Computed values

Compound  Symmetry  Case  Functional  Remark  Result
CdGeSbAs  Cc, No. 9  -  r2SCAN+rVV10  -  bulk elastic modulus 56 GPa
Ca2Sr2BaF10  I4/mmm, No. 139  -  DFT-r2SCAN  -  V/N 15.7 Å^3/atom
Sn2CdMgP4  I-4, No. 82  -  DFT-HSE06  -  Nv*K* for holes (HSE06) 1.2; smallest principal hole effective mass (HSE06) 0.53 m_0; HSE06 hole effective mass along the heaviest direction 0.62 m_0; HSE06 minimum direct VB1–VB2 splitting near the VBM 0.01 eV; assured Nv*K* for holes (HSE06) 1.2; assured hole DOS mass mdh calculated with the HSE06 hybrid functional 0.68 m_0
W2Ti2Ba5O15  P-3m1, No. 164  -  DFT-r2SCAN  -  shear modulus G 74 GPa; Young's modulus (Y) 188 GPa
TaK3Te2Se2  Fmm2, No. 42  -  r2SCAN+rVV10  -  formation energy per atom -1.12 eV atom⁻¹
Pb2GeTeSe2  P3m1, No. 156  -  G0W0 with spin-orbit coupling  -  theoretical band gap 0.56 eV
α-Zn2BaP2  -  gap: HSE06, wavelength: 589, thickness: 500  r2SCAN with independent particles and HSE06's gap, where absorption reaches 1 per μm  0.81 eV above the gap  optical absorption edge taken at α = 1 μm⁻¹ 1.75 eV
zircon-type lutetium orthovanadate  I41/amd, No. 141  gap: HSE06  the Bethe-Salpeter equation (on r2SCAN's bands)  -  S1 exciton binding energy (BSE) 1.248 eV; energy offset ΔE of the lowest optically bright exciton from the lowest singlet state 329 meV; energy spacing from the lowest singlet exciton (S1) to the first nondark one 329 meV; first bright exciton's total oscillator strength 1.15 per nm³; lowest bright exciton oscillator strength for optimally polarised light 3.4 per nm³; singlet–triplet energy gap ΔEST 368.0 meV